First-principles data

* Ag3 Pt1 (Pm3̄m), Sb_Pt, substitution level 1/8: DFT-r2SCAN density of states within about 0.4 eV of the Fermi level 0.252 states/eV per atom
* Ag5 Au7 (C2/m), Zn_Ag (next to 5 Ag and 7 Au), substitution level 1/15: DFT-r2SCAN substitution energy -0.21 eV
* CaLa2ZrO6 (R-3), (11-20) surface, 8.9 Å film: DFT-r2SCAN surface energy 1.04 J/m²
* Ga1 In1 Se3 (P2₁/m), 2D slab, number of layers: 1: DFT (LDA) theoretical band gap 0.99 eV
* Ge3 I2 S2 (C2/m): GAM (remark: doubtful: it includes the strain energy of another functional's geometry) formation energy -0.22 eV per atom
* H2 Pd1 Rb2 (I4/mmm): MACE-MPA-0 (machine-learned potential) formation energy -0.25 eV per atom
* Tl2ZrBr6 (R-3), In substituting for Tl, 1 in 8: rVV10 theoretical widest gap near the Fermi level 2.336 eV, theoretical gap between filled and empty levels 2.336 eV
* Sb1 Se3 Si1 (R3̄), 2D slab, number of layers: 1: SevenNet-0+D3(BJ) (machine-learned potential) cleavage energy 0.35 J/m²